MeCHO adsorbed on hydroxylated monoclinic ZrO2(-111), with 4.5 bridging OH per nm², 0.75 intact molecules per nm² by r²SCAN+rVV10 (remark: a bond of the surface opens) → deformation energy of the surface 1.62 eV, deformation energy of the adsorbate 1.59 eV, interaction energy of the deformed adsorbate and surface -4.56 eV, nonlocal dispersion term of the adsorption energy -0.21 eV
PH₃ on mono-H-terminated Ge(100)-(2×1), both dimer atoms carrying one H each, 0.78 intact molecules per nm² by r²SCAN+rVV10 → deformation energy of the surface 0.01 eV, deformation energy of the adsorbate 0.00 eV, interaction energy of the deformed adsorbate and surface -0.24 eV, nonlocal dispersion term of the adsorption energy -0.15 eV, zero-point energy change on adsorption 0.04 eV, highest harmonic wavenumber of the adsorbate 2406 cm-1
HBr* on diamond(100)-2×1 with singly H-terminated dimer atoms, 0.99 intact molecules per nm² by r²SCAN+rVV10 → deformation energy of the surface 0.00 eV, deformation energy of the adsorbate 0.00 eV, interaction energy of the deformed adsorbate and surface -0.18 eV, nonlocal dispersion term of the adsorption energy -0.11 eV, zero-point energy change on adsorption 0.01 eV, highest harmonic wavenumber of the adsorbate 2584 cm-1
HF on the bare RuAl(110) surface, 1.00 intact molecules per nm² by r²SCAN+rVV10 (remark: at best metastable, as a reacted form is lower in r2SCAN+rVV10) → deformation energy of the surface 0.01 eV, deformation energy of the adsorbate 0.02 eV, interaction energy of the deformed adsorbate and surface -0.38 eV, nonlocal dispersion term of the adsorption energy -0.08 eV, zero-point energy change on adsorption 0.03 eV, highest harmonic wavenumber of the adsorbate 3482 cm-1
HfBr₄ adsorption complex on fully NH-terminated TiN(111), the NH sitting in the following N layer positions, 1.08 intact molecules per nm² by r²SCAN+rVV10 (remark: an idealized termination) → deformation energy of the surface 1.26 eV, deformation energy of the adsorbate 4.02 eV, interaction energy of the deformed adsorbate and surface -7.01 eV, nonlocal dispersion term of the adsorption energy -0.79 eV, zero-point energy change on adsorption 0.01 eV, highest harmonic wavenumber of the adsorbate 186 cm-1
W(NtBu)2(NMe2)2 adsorbed on bare W(110), 0.67 intact molecules per nm² by r²SCAN+rVV10 (remark: partly dissociated, with a bond stretched by over 18%; at best metastable, as a reacted form is lower in r2SCAN+rVV10) → deformation energy of the surface 0.96 eV, deformation energy of the adsorbate 7.03 eV, interaction energy of the deformed adsorbate and surface -13.05 eV, nonlocal dispersion term of the adsorption energy -1.77 eV
SO2 adsorbed on bare cubic TaN(100), distorted, coverage 0.65 per nm², intact by r²SCAN+rVV10 (remark: distant slab atoms move, so it may depend on the cell's size; the thin slab distorts; the surface is metastable, as it has a lower form) → deformation energy of the surface 0.95 eV, deformation energy of the adsorbate 1.42 eV, interaction energy of the deformed adsorbate and surface -6.24 eV, nonlocal dispersion term of the adsorption energy -0.31 eV, zero-point energy change on adsorption 0.03 eV, highest harmonic wavenumber of the adsorbate 738 cm-1
AlMe3 adsorbed on fluorinated bixbyite In2O3(111), with 10.1 F per nm², 0.56 intact molecules per nm² by r²SCAN+rVV10 (remark: partly dissociated, with a bond stretched by over 18%; one of several forms of this termination; at best metastable, as a reacted form is lower in r2SCAN+rVV10) → deformation energy of the surface 1.45 eV, deformation energy of the adsorbate 3.22 eV, interaction energy of the deformed adsorbate and surface -6.86 eV, nonlocal dispersion term of the adsorption energy -0.34 eV